We ran r2SCAN+rVV10//rev-vdW-DF2 on CH3CH2CH3* on Co/Si-terminated CoSi2(110) (remark: the same calculation in rev-vdW-DF2 missed its lab check) and found that its adsorption energy (negative values indicate binding) is -0.43 eV and its formation energy referenced to gas-phase CH4 and H2 is 1.08 eV.
When the etch step Cl(g) → Cl (on its neighbour Si), with none of the surface's bonds parted (the first reaction of Cl• near the Si-Si back bond of (*Si)2(*SiCl)SiCl; doped with As; As in place of a subsurface Si, two bonds from the site) on silicon (100)-(2×1) with a single chlorine on each dimer atom (1.18 nm² surface cell) is calculated with rev-vdW-DF2//r2SCAN+rVV10 (remark: not checked against measurements; the product is barely a minimum; without the halogen atom's spin-orbit coupling), the reaction energy referenced to the separated reactants is -2.68 eV.